Simulation summary

Q: What does PBEsol give for Sn substituting for Al in Ga2AlAsSb2 in Imm2 (1 in 5)?
A: The energy of substitution is 1.1 eV.

Q: What does LDA give for In substituting for Al in C15 CaAl2 in Fd-3m (1 in 16) (remark: doubtful: it includes the strain energy of another functional's geometry)?
A: The energy of substitution is -0.1 eV.

Task: estimate the PBEsol result for Sc substituting for Ti in TiTaSi4 in C2 (1 in 5).
Answer: energy of substitution 0.0 eV

Task: estimate the MACE-MPA-0 (machine-learned potential) result for a substitutional Sb impurity at the Zn site in InGaZnO4 in R3m (1-in-4 replacement).
Answer: energy of substitution 2.1 eV